Calculated properties

Compound, Symmetry, Case, Functional, Lowest q = 0 optical phonon frequency ν_opt (minus sign if imaginary) [cm-1]
Ru2NiAl, Fm-3m, at 6 GPa, SevenNet-l3i5 (machine-learned potential), 181.7